Computed values

| Crystal | Symmetry | Functional | Remark | Total magnetic moment per atom [Bohr magnetons per atom] |
|---|---|---|---|---|
| Y3CBi | Pm-3m, no. 221 | r2SCAN+rVV10 | - | 0.00 |
| ZnNb2SbTe3 | Pm, no. 6 | r2SCAN+rVV10 | - | 0.00 |
| Li2Mg3Si2 | R3m | HSE06 hybrid DFT | - | 0.00 |
| AgZnInSe3 | I-42d, no. 122 | r2SCAN+rVV10 | - | 0.00 |
| Sr2LaBiO6 | P21/c, no. 14 | r2SCAN meta-GGA | - | 0.00 |
| LuGeO3Cl | C2/m, no. 12 | HSE06 hybrid DFT | - | 0.00 |
| Tm2Mo3Si4 | P21/c | r2SCAN meta-GGA | 4f moments left out | 0.00 |
| Ca3Al2O6 | R-3 | r2SCAN+rVV10 | - | 0.00 |